DFT results

formula	symmetry	system	functional	remark	result
β-silicon nitride	-	C_Si-P_Si, charge -1, C1 symmetry, local vibrational mode: the 5th highest of 5, in a phonon gap	r2SCAN	its lab check passed, but had no case like this; may lie within the host's longitudinal optical band	harm. freq. 762 cm-1; ω_harm (¹²C → ¹³C at the defect's C) 756 cm-1
gallium(III) nitride (GaN)	-	Ru_Ga defect, total spin moment of 0 μB in the +1 charge state and 1 μB in the 0 charge state	HSE06	-	(+/0) defect level above the top of the valence band 2.42 eV; (+/0) defect level below the bottom of the conduction band 0.79 eV
free-standing (010) slab of monoclinic (P21/c) HfO2 with 6 cation layers	-	1 O replaced by NH on each surface per 26 Å² cell	r2SCAN+rVV10	not checked against measurements	mean effective coordination number CN_eff for cation plane 1 from the top surface and its counterpart from the bottom surface 5.4; mean effective coordination number CN_eff for cation plane 2 from the top surface and its counterpart from the bottom surface 6.6; mean effective coordination number CN_eff for cation plane 3 from the top surface and its counterpart from the bottom surface 6.6
Si-doped β-Ga2O3 (C2/m, 4.17% of Ga sites substituted, 1.6×10²¹ cm⁻³)	-	periodic supercell, dopant charge state q = 0, site next to 4 O, undoped r2SCAN cell parameters, site point group m, SOC not included	HSE06 on r2SCAN geometries	not checked against measurements	change in energy with doping of the lowest level arising from valence band edge splitting -0.075 eV; spectral weight of the lowest sublevel of the split valence band edge 35 %; energy shift upon doping of the second-lowest component of the split valence band maximum -0.009 eV; spectral weight of the second-lowest sublevel of the split valence band edge 53 %
a stack of amorphous HfO2 between Ti3AlC(001) electrodes	-	interface 2	LAK	one small model of the interface; the same calculation in HSE06 failed its lab check on electron barriers	p-type Schottky barrier height (Fermi level to oxide VBM) 3.95 eV
melt-quenched amorphous InGaZnO4 (quench rate 270 K/ps)	-	Ga atom (bonded to 4 O; 3.01 Å from the defect) at interstitial H (charge +1; as a hydroxyl; nearest metals Zn at 2.5 Å, Zn at 2.5 Å, In at 2.7 Å, Ga at 3.0 Å and Ga at 3.0 Å)	r2SCAN	such values missed their lab check; a learned potential made the glass	gallium-71 quadrupolar coupling C_Q -6.9 MHz; EFG asymmetry parameter η 0.59
cubic diamond (carbon)	-	O_C defect, q = +1, spin S = 1/2	PBEsol	from a small supercell, whose images affect the defect strongly	on-site force constant of O along the softest direction 17.8 eV/Å²; on-site force constant of O along the intermediate principal axis 23.0 eV/Å²; maximum principal value of the onsite force-constant tensor Φii of the oxygen atom 23.0 eV/Å²
silicon carbide (SiC)	P63mc	Se substituting for Si at the (0001) triple Shockley-type stacking fault, (5,3) in Zhdanov notation,, 4H, Zhdanov sequence towards the Si face, q = 0	r2SCAN (VASP)	-	relaxation volume Ω_rel in the bulk-like region distant from the fault 8.8 Å3